Calculated properties

NO-covered Mo(111), surface cell area 1.2 nm²; rev-vdW-DF2 (remark: the surface itself rearranges; at best metastable in rev-vdW-DF2); average adsorption energy per adsorbate at a coverage of 11.6 nm⁻² (negative if bound) -2.96 eV; average adsorption energy per adsorbate at a coverage of 15.0 nm⁻² (negative if bound) -2.69 eV